Simulation summary

| crystal | system | functional | remark | principal titanium-47 hyperfine parameter closest to zero [MHz] | ⁴⁷Ti hyperfine matrix eigenvalue with the second-largest absolute value [MHz] | principal titanium-47 hyperfine parameter of greatest magnitude [MHz] | core spin-polarisation contribution to the ⁴⁷Ti Fermi contact term [MHz] |
|---|---|---|---|---|---|---|---|
| anatase titanium(IV) oxide | copper on the titanium site, charge -2, spin 1/2, about C2v symmetry, nucleus: Ti with 6 O at 1.86 to 2.01 Å, 3.71 Å from the atom with the most spin, mean of 2 alike | HSE06 | hardly checked against measurements for such a metal | -0.48 | -0.94 | -1.81 | 0.68 |